DFT results

Within DFT (PBEsol), orthorhombic Ti₆SnGeN₂ in Amm2, #38 ((1+1) SL) is found to have an atomic volume of 13.8 A^3/atom.